First-principles data

C15 Co2Nb, +1% (001) biaxial strain
functional: OFR2
density of states N(E) averaged over approximately EF ± 0.2 eV: 1.561 states/eV per atom
strain energy: 2.699 meV/atom
direction-averaged in-plane stress σip (positive for tension): 3.897 GPa

SnAg2Au3 (No. 155), using the Au3In2Sn cell parameters
functional: HSEsol+SOC
density of states N(E) averaged over approximately EF ± 0.2 eV: 0.311 states/eV per atom

MoHfB4 (No. 191)
functional: TM
density of states N(E) averaged over approximately EF ± 0.2 eV: 0.368 states/eV per atom

ZnRh3Y2 (No. 166)
functional: AM05+SOC
density of states N(E) averaged over approximately EF ± 0.2 eV: 0.598 states/eV per atom

Ta2NbAsP2 (Amm2), -3% uniaxial strain along [001], other dimensions held
functional: rev-vdW-DF2
density of states N(E) averaged over approximately EF ± 0.2 eV: 0.158 states/eV per atom
strain energy: 13.07 meV/atom
σ (uniaxial, tension positive): -8.645 GPa

Nb2HfC3 (No. 164)
functional: LAK
density of states N(E) averaged over approximately EF ± 0.2 eV: 0.269 states/eV per atom

titanium(II) sulfide (No. 194)
functional: TPSS
density of states N(E) averaged over approximately EF ± 0.2 eV: 0.547 states/eV per atom
mean magnitude of the group velocity on the Fermi surface: 2.666 10⁵ m/s

In2AuPd (No. 123)
functional: PBEsol
density of states N(E) averaged over approximately EF ± 0.2 eV: 0.267 states/eV per atom
mean magnitude of the group velocity on the Fermi surface: 10.41 10⁵ m/s